Ti₄BCS₂ (space group P3̄m1) was studied in r2SCAN, where its E_form equals -1.33 eV per atom.